First-principles data

At the r2SCAN (on a learned potential's structures, which DFT didn't relax again where its forces were small, with any size correction from that potential's own relaxations) level, cubic spinel zinc germanate (ion: Zn, by: vacancy, directions: 3) shows an E_m (Zn vacancy, 3D) of 0.37 eV.